First-principles data

Q: What does ωB97X-D3(BJ) give for the gas-phase addition of N2H4 to MoOCl3 to form Mo(NH2NH)(OH)Cl3?
A: The Hirshfeld partial charge on the Mo atom of the first reactant is 0.76 e, the separation between the H and N atoms of the second reactant's reacting bond is 1.02 Å and the Mayer bond order of the reacting H-N bond in the second reactant is 0.99.

Q: What does r2SCAN+rVV10 give for the reaction N-H* + SiH3(NiPr2) → N-SiH3* + HNiPr2 (first ligand exchange) on amorphous Si3N4 with 4.3 NH2 and 4.3 NH per nm² (calculated in a cell of 1.16 square nanometers) (remark: not checked against measurements; its edge-sharing tetrahedra may be unusually reactive; one patch of a glass that a learned potential made)?
A: The ΔE_rxn (separated reactants → separated products) is -0.50 eV, the reaction energy from isolated reactants to adsorbed products (before desorption) is -0.93 eV and the energy of desorption of the volatile reaction product is 0.43 eV.

Task: estimate the r2SCAN+rVV10 result for the band of the Si-O stretch of O bonded to La and Si (the lower in wavenumber of 2 such; one mode per cell) at the reacting site before the step La-O-H* + HfCl4 → La-O-HfCl3* + HCl (earlier: LaCp3 binds at O-H and loses Cp as CpH, then H2O replaces the grafted group's Cp with OH, releasing CpH (twice)) on α-cristobalite SiO2(101) with 4.9 single silanols per nm² (1.6 nm² cell) (remark: such values missed their lab check in r2SCAN+rVV10; other bonds also changed, which the equation doesn't show).
Answer: ν̃_harm 1030 cm⁻¹ and harmonic frequency with H replaced by D 1029 cm⁻¹

Task: estimate the HSE06 ΔSCF on r2SCAN+rVV10 geometries result for an S atom (bonded to 3 O and C) of intact adsorbed MeSO3H on hydroxylated monoclinic ZrO2(-111), with 4.5 bridging OH per nm² (coverage 0.75 per nm²) (remark: not checked against measurements; at best metastable, as a reacted form is lower; a bond of the surface opens).
Answer: S 2p3/2 BE shift relative to S coordinated to 3 O and one C in methanesulfonic acid (MSA) vapor -1.29 eV

Q: What does r2SCAN+rVV10 give for the reaction O-Si(OEt)3* + H2O → O-Si(OH)(OEt)2* + EtOH (co-reactant's ligand exchange; following O-H* + Si(OEt)4 → O-Si(OEt)3* + EtOH; the grafted Si is bonded to one O of the surface) on α-Al2O3(0001) bearing 15.3 bridging OH per nm² (hydroxylated) (calculated in a cell of 1.37 square nanometers)?
A: The ZPE contribution to Ea (from the adsorbed state) is -0.01 eV, the zero-point energy correction to the transition-state energy relative to the separated reactants is 0.09 eV, the ZPE(adsorbed pre-reaction complex) − ZPE(separated reactants) is 0.10 eV and the ΔE_ZPE of reaction, separated products minus separated reactants is 0.07 eV.

Q: What does r2SCAN (VASP) give for Al-site Ti at the (111) ISF in cubic AlN (aluminum nitride) in F-43m, no. 216 (net charge +1, measured from its energy in the bulk on whichever side of the polar fault is lower in energy) (remark: not checked against measurements; uncertain by about 0.02 eV from the potential step across the fault)?
A: The site energy at 0.3 Å from the fault center toward the cation face (hexagonal stacking) is 0.233 eV, the relative defect energy ΔE at a hexagonal (h) site 2.2 Å from the fault mid-plane towards the anion-polar face is 0.462 eV, the segregation energy in a cubic-stacked layer 2.8 Å from the fault centre towards the cation face is 0.015 eV, the relative defect energy ΔE at a cubic (k) site 4.7 Å from the fault mid-plane towards the anion-polar face is 0.506 eV and the relative defect energy ΔE at a cubic (k) site 12.3 Å from the fault mid-plane towards the anion-polar face is 0.516 eV.

Q: What does PBEsol ΔSCF on r2SCAN+rVV10 geometries give for a surface Ir atom (bonded to 9 Ir, and to N of the adsorbate; 1.1 Å below the adsorbate-free surface's top heavy atom) beside reacted Co(CO)3(NO) (split into C2CoNO3 (on Ir) and CO (on Ir and O)) on O-covered Ir(111) (0.25 ML, fcc sites, 2×2) (at a coverage of 0.98/nm²) (remark: its lab check passed, but had no case like this; other products may be lower)?
A: The Ir 4f7/2 binding energy (referenced to the Fermi level, calibrated to one measured line) is 60.70 eV and the EB(Ir 4f7/2) − EB(substrate Ir 4f7/2) is -0.11 eV.

Task: estimate the RPBE on r2SCAN geometries result for substitutional La on the W site (La_W) in tetragonal W2N (ditungsten nitride) in I41/amd, no. 141 (remark: not checked against measurements; the host's order may not be its lowest).
Answer: solution energy of La relative to bulk La and bulk W 0.74 eV

Task: estimate the PBE0-D3(BJ)//ωB97X-D3(BJ) result for the gas-phase dissociation P(NEt2)2(OH) → P(NEt2)(OH) + NEt2 (remark: not checked against measurements).
Answer: 0 K bond dissociation energy 2.85 eV

Task: estimate the harmonic transition-state theory on RPBE//rev-vdW-DF2 result for the dissociation of adsorbed BH3 into BH2* and H* on Ru(0001) bearing 1.3 hexafluoroacetylacetonate per nm² (1.59 nm² cell, hfac: hexafluoroacetylacetonate) (remark: any barrier to entering the layer is left out).
Answer: common logarithm of the reaction probability per surface collision from the gas phase at 300 °C, layer blocking not included 0.0

Q: What does DFT (PBEsol) give for Ru solute at the Σ7(321)[-111] STGB of fcc Cu (0.96 nm² per solute atom) (remark: the same calculation in r2SCAN missed its lab check)?
A: The min E_seg vs. substitutional solute in bulk Cu (E_seg < 0: segregation favored) is -0.14 eV.

Q: What does DFT (PBEsol) give for a CuInP2S6-type monolayer of CuLaP2S6 (relaxed from a polar start, dipole pointing down) (remark: not checked against measurements; another form is lower than the polar one)?
A: The VB edge position relative to E_vac on the upper side is -6.103 eV and the CB edge position vs. top vacuum level is -4.139 eV.